Computed values

Compound; Symmetry; Case; Method; Remark; Result
PuRuB4; Cmmm; Sc replacing Pu (ScPu), 1 in 4; LDA; "not the ground state; doubtful: it includes the strain energy of another functional's geometry"; substitution energy -0.49 eV
Na2MoF6; P-31m; -; r2SCAN; -; "lattice constant a 5.406 Å; lattice constant c 4.768 Å"